formula  space group  case  method  remark  result
SnTi<sub>3</sub>S<sub>8</sub>  No. 166  -  GFN1-xTB (tight binding)  doubtful: it relaxed to a cell whose proportions differ from the given one's by over 8%  mean atomic volume 17.4 Å³ per atom
Si  No. 221  +1.5% (001) biaxial strain  GGA-PBEsol  -  density of states within about 0.2 eV of the Fermi energy 0.433 states/eV per atom; average band velocity magnitude at E<sub>F</sub> 13.13 10⁵ m/s
Na<sub>2</sub>ScTiSe<sub>4</sub>  No. 10  -  SevenNet-0 (machine-learned potential)  -  G<sub>Hill</sub> 22.22 GPa; VRH Young's modulus 57.35 GPa; Poisson's ratio (Voigt–Reuss–Hill average) 0.290; polycrystalline P-wave velocity 4.231 km/s; aggregate shear-wave velocity V<sub>S</sub> 2.299 km/s; Debye temperature from elastic wave velocities 270.7 K
MnPtSeS<sub>3</sub>  No. 8  -  r²SCAN+rVV10  doubtful: it includes the strain energy of another functional's geometry  E<sub>f</sub> -0.62 eV/atom